Computed values

Q: What does DFT-PBEsol give for BiY4Mg3(11-20) surface [R-3m] (13.3 Å thick)?
A: The work function is 3.67 eV.

Q: What does PET-OMat-S (machine-learned potential) give for S_Te (site 1 of 6) in Mo3TiSe2Te6 [P3m1] (1/18 substitution) (remark: doubtful: it includes the strain energy of another functional's geometry)?
A: The substitution energy is -0.82 eV.